crystal	system	method	remark	energy change from the bare film (per HF taken up, negative if favorable) [eV]
Pca2_1 HfO$_{2}$ (001) slab in vacuum (6 cation layers)	c as the polar axis, each termination takes up 1 HF per cell of area 26 Å², terminations named for their as-cleaved polarity	PBEsol on r2SCAN+rVV10 geometries	not checked against measurements; the film left that phase as it relaxed, and what it became depends on the search; rough, as the bare film leaves this phase	-2.334